First-principles data

Formula	Space group	Functional	Remark	Direction-averaged hole mass mh (harmonic mean) [m0]
rubidium sodium phosphide RbNa2P	R-3m	DFT-LDA	doubtful: the gap is so narrow that the bands may be inverted	0.194